{"compound": "Ga1 Sb3 Se3 Te3", "space_group": "Pm", "method": "LDA", "minimum optical phonon frequency ω_min at the Γ point (imaginary modes negative) [cm⁻¹]": 29.86}